{"formula": "AuPdAg₂I₆", "sg": "P1̄, no. 2", "xc": "r2SCAN+rVV10", "nearest neighbours (Pd–I) [Å]": 2.63, "nearest neighbours (Au–I) [Å]": 2.71, "nearest neighbours (Ag–I) [Å]": 2.90}
{"formula": "Y₂Sr₂Si₂O", "sg": "I4/mmm, no. 139", "xc": "r²SCAN", "nearest neighbours (Y–O) [Å]": 2.32, "nearest neighbours (Sr–O) [Å]": 2.89, "nearest neighbours (Y–Si) [Å]": 3.07}
{"formula": "argyrodite Ag₈SiSe₆", "sg": "Pmn2₁, no. 31", "xc": "r²SCAN", "nearest neighbours (Si–Se) [Å]": 2.28, "nearest neighbours (Ag–Se) [Å]": 2.57}
{"formula": "C₆H₅ClN₂O", "sg": "P2₁/c, no. 14", "xc": "r2SCAN+rVV10", "nearest neighbours (H–N) [Å]": 1.02, "nearest neighbours (C–H) [Å]": 1.08, "nearest neighbours (C–O) [Å]": 1.24, "nearest neighbours (C–N) [Å]": 1.32, "nearest neighbours (C–C) [Å]": 1.39, "nearest neighbours (C–Cl) [Å]": 1.74}
{"formula": "La2CdIrO6", "sg": "P21/c", "xc": "r²SCAN", "nearest neighbours (Ir–O) [Å]": 2.00, "nearest neighbours (Cd–O) [Å]": 2.24, "nearest neighbours (La–O) [Å]": 2.39}
{"formula": "MnCdCs₂Br₆", "sg": "R3̄m, no. 166", "xc": "r2SCAN+U+rVV10", "nearest neighbours (Mn–Br) [Å]": 2.67, "nearest neighbours (Cd–Br) [Å]": 2.74, "nearest neighbours (Cs–Br) [Å]": 3.83}
{"formula": "La3Mg3Pd2Au", "sg": "P-62m", "xc": "r²SCAN", "nearest neighbours (Mg–Au) [Å]": 2.79, "nearest neighbours (Mg–Pd) [Å]": 3.04, "nearest neighbours (La–Pd) [Å]": 3.14}
{"formula": "nickel(II) tellurite", "sg": "Pnma, no. 62", "xc": "r2SCAN+U", "nearest neighbours (Te–O) [Å]": 1.91, "nearest neighbours (Ni–O) [Å]": 2.08}